Sb2STe2 (Cm) by LDA => calculated electronic gap between occupied and empty levels 0.063 eV
FePd4 (I4/m) by LDA (remark: doubtful: it includes the strain energy of another functional's geometry) => formation energy per atom 0.00 eV per atom
Cu1 Pd2 Sn4 (R-3m), (10-11) face, d_slab = 11.0 Å by r²SCAN (remark: doubtful) => density of states within about 0.2 eV of the Fermi energy 0.320 states/eV per atom
Au4Ag (C2/m) by r²SCAN => length of lattice vector a 9.152 Å, b-axis length 4.130 Å, unit-cell edge length c 6.451 Å, calculated density 17.02 g/cm^3, average nearest-neighbor distance 2.899 Å, interaxial angle β in the conventional cell 134.2 °
F7 In3 Se1 (P3m1), free-standing 2D crystal, 2 layers thick by HSE06+D3 => cleavage energy Ecl 0.08 J m⁻²
Al6 Ge5 (R-3c), cobalt at the aluminum position (Co_{Al}), on 1 of 24 sublattice sites by SOGGA11 => calculated electronic gap between occupied and empty levels 0.000 eV
monoclinic manganese metagermanate, (001) face, d_slab = 10.3 Å by HSE06 (remark: not the ground state) => calculated Eg 2.29 eV
Pt1 Sr1 Zn1 (P4/nmm) by PBEsol => density of states within about 0.2 eV of the Fermi energy 0.347 states/eV per atom, Hill-averaged shear modulus GH 23.37 GPa, VRH-averaged elastic modulus E 62.29 GPa, elastic constant C11 92.46 GPa, elastic constant C12 35.80 GPa, elastic constant C13 55.50 GPa
indium(I) sulfide (In2S) (R-3m), neutral vacancy on the sulfur sublattice (V_{S}), 24-atom host supercell by LDA => density of states within about 0.4 eV of the Fermi energy 0.367 states/eV per atom
Cl6 Cs2 Pb1 Pd1 (Fm-3m) by rMS-RPBEl => density of states within about 0.4 eV of the Fermi energy 0.363 states/eV per atom
Nb1 O4 Ti1 (I4_1md), (110) face, d_slab = 9.4 Å by HSE06 => valence band maximum below the vacuum level 5.10 eV
Sc2Ti2CBi2 (I4/mmm), (001) surface, 22.3 Å film by r²SCAN => density of states within about 0.2 eV of the Fermi energy 0.697 states/eV per atom